1. Mo self-diffusion along the coincidence interface of Mo(110) with bcc Ta(110), 9:8 coincidence cell, rotation angle 19.5°, Ta strained by 1.1% and 1.1%: RPBE (remark: the same calculation in r2SCAN missed its lab check; an idealized interface; metastable, as the host can rebuild around the defect; the defect probably lies lower away from the interface; an atom of the conductor has entered the other material) E_f(Mo_i) 7.63 eV
2. Mo self-diffusion along the coincidence interface of Mo(110) with Ti(0001), matched at 15:14 surface cells, rotated by 0.4°, Ti strained by 1.4% and -0.6%: GGA-PBEsol (remark: the same calculation in r2SCAN missed its lab check; an idealized interface; may depend on the cell's width; metastable, as the host can rebuild around the defect; the interface's composition is only metastable; not relaxed in its magnetic state) E_f(Mo_i) -1.04 eV
3. Mo self-diffusion along the coincidence interface of Mo(110) with Ru(0001), 15:16 coincidence cell, rotation angle 24.7°, Ru strained by 3% and 0.9%: RPBE (remark: the same calculation in r2SCAN missed its lab check; an idealized interface; metastable, as the host can rebuild around the defect) E_f(Mo_i) 2.97 eV
4. self-diffusion in pure bulk molybdenum: RPBE+D4 (remark: the same calculation in r2SCAN missed its lab check) E_f(Mo_i) 7.99 eV